First-principles data

With rev-vdW-DF2, we obtain for Ru(CO)5 adsorbed on Ru(0001) (remark: a ligand is bound by another atom than usual; some starts fell apart, so it may be short-lived) a vibrational zero-point energy change accompanying adsorption of -0.06 eV, a net Bader charge of the adsorbate of -1.38 e, a ΔΦ upon adsorption (1 adsorbate per 1.59 nm²) of 0.27 eV and a highest harmonic wavenumber of the adsorbate of 2016 1/cm.

With rev-vdW-DF2, we obtain for Al(N(CH<sub>3</sub>)<sub>2</sub>)2Br on D023-ZrAl<sub>3</sub>(110), Al-terminated a vibrational zero-point energy change accompanying adsorption of 0.05 eV, a net Bader charge of the adsorbate of -1.07 e, a ΔΦ upon adsorption (1 adsorbate per 1.47 nm²) of -0.32 eV and a highest harmonic wavenumber of the adsorbate of 3014 1/cm.

Calculations on RhCl(CO)<sub>2</sub> on Rh(100) with rev-vdW-DF2 (remark: some starts fell apart, so it may be short-lived) yield a vibrational zero-point energy change accompanying adsorption of -0.03 eV, a net Bader charge of the adsorbate of -0.55 e, a ΔΦ upon adsorption (1 adsorbate per 1.16 nm²) of 0.35 eV and a highest harmonic wavenumber of the adsorbate of 1836 1/cm.

With rev-vdW-DF2, we obtain for CH3Br adsorbed on W(110) a vibrational zero-point energy change accompanying adsorption of 0 eV, a net Bader charge of the adsorbate of -0.10 e, a ΔΦ upon adsorption (1 adsorbate per 1.14 nm²) of -0.77 eV and a highest harmonic wavenumber of the adsorbate of 3117 1/cm.

With rev-vdW-DF2, we obtain for Al(CH<sub>3</sub>CH(CH<sub>2</sub>)CH<sub>3</sub>)2Cp/NiAl(100) (Al-terminated) (remark: a bond is so stretched that an adsorbate may be little more than its pieces; an adsorbate's ring lies on the surface, and has nearly left its metal) a vibrational zero-point energy change accompanying adsorption of -0.1 eV, a ΔΦ upon adsorption (1 adsorbate per 1.49 nm²) of -0.14 eV and a highest harmonic wavenumber of the adsorbate of 3000 1/cm.

Calculations on Ti(N(CH<sub>3</sub>)<sub>2</sub>)2Cl<sub>2</sub> adsorbed at the Si/Ti-terminated (0001) facet of Ti<sub>5</sub>Si<sub>3</sub> with rev-vdW-DF2 yield a vibrational zero-point energy change accompanying adsorption of 0.06 eV, a net Bader charge of the adsorbate of -0.78 e, a ΔΦ upon adsorption (1 adsorbate per 1.44 nm²) of 0.08 eV and a highest harmonic wavenumber of the adsorbate of 3018 1/cm.

Calculations on cyclopentadiene on the Ir(100) surface with rev-vdW-DF2 yield a vibrational zero-point energy change accompanying adsorption of 0.03 eV, a net Bader charge of the adsorbate of -0.17 e, a ΔΦ upon adsorption (1 adsorbate per 1.19 nm²) of -0.75 eV and a highest harmonic wavenumber of the adsorbate of 3013 1/cm.

With rev-vdW-DF2, we obtain for AlH<sub>2</sub>I on Al/Cu-terminated η2-CuAl(001) (axis setting b < c < a) a vibrational zero-point energy change accompanying adsorption of 0.07 eV, a net Bader charge of the adsorbate of -0.70 e, a ΔΦ upon adsorption (1 adsorbate per 1.23 nm²) of 0.59 eV and a highest harmonic wavenumber of the adsorbate of 1471 1/cm.